Simulation summary

When Rb4Mg2PbSn [Amm2, No. 38] is calculated with HSE, the computed minimum direct band gap is 0.52 eV, the computed fundamental gap including spin–orbit effects is 0.23 eV and the computed spin-orbit-corrected direct band-gap energy is 0.40 eV.
We ran HSE on post-perovskite CaPtO3 and found that its computed minimum direct band gap is 3.21 eV, its computed fundamental gap including spin–orbit effects is 3.14 eV and its computed spin-orbit-corrected direct band-gap energy is 3.22 eV.
We ran HSE on CaGa2O(BO3)2 [R32, No. 155] and found that its computed minimum direct band gap is 5.80 eV and its computed fundamental gap including spin–orbit effects is 5.76 eV.
We ran HSE on Li3Y3PaS8 [R-3m, No. 166] and found that its computed minimum direct band gap is 1.48 eV.
When Ge3Te2Se [P-3m1, No. 164] is calculated with HSE, the computed minimum direct band gap is 0.42 eV, the computed fundamental gap including spin–orbit effects is 0.27 eV and the computed spin-orbit-corrected direct band-gap energy is 0.27 eV.
We ran HSE on Tl3(SO4)F [P-43m, No. 215] and found that its computed minimum direct band gap is 4.27 eV, its computed fundamental gap including spin–orbit effects is 3.27 eV and its computed spin-orbit-corrected direct band-gap energy is 4.06 eV.
When CdSb2S4 [C2/m] is calculated with HSE, the computed minimum direct band gap is 2.11 eV, the computed fundamental gap including spin–orbit effects is 1.87 eV and the computed spin-orbit-corrected direct band-gap energy is 2.08 eV.
When Rb5Tl3O [Cmcm, No. 63] is calculated with HSE, the computed minimum direct band gap is 0.44 eV, the computed fundamental gap including spin–orbit effects is 0.39 eV and the computed spin-orbit-corrected direct band-gap energy is 0.54 eV.
We ran HSE on CoMnSeO6 [C2/c] and found that its computed minimum direct band gap is 1.71 eV.
When Cr(SO4)F [C2/c] is calculated with GW (G0W0 from r2SCAN), the computed minimum direct band gap is 5.02 eV, the computed fundamental gap including spin–orbit effects is 4.97 eV, the Z(VBM) is 0.74 and the Z factor at the conduction band edge is 0.73.
When FrEuI3 [Cmcm] is calculated with r2SCAN+rVV10, the computed minimum direct band gap is 1.07 eV and the computed fundamental gap including spin–orbit effects is 0.77 eV.
When K2ScCl5 [Pnma, No. 62] is calculated with r2SCAN+rVV10, the computed minimum direct band gap is 4.12 eV.